First-principles data

Ti3Mn (Fm-3m, No. 225) (double counting: fixed, kelvin: 600) was studied in r2SCAN+DMFT at 600 K with a fixed double counting, paramagnetic, where its energy gap from paramagnetic DMFT equals 0.0 eV, its DMFT mass enhancement 1/Z equals 1.32 and its Sommerfeld coefficient γ per formula unit from DMFT equals 23.6 mJ/(mol K²).

The (001) surface of CaIr4Si3 (P4/mmm) was studied in r2SCAN, where its work function Φ equals 1.98 eV.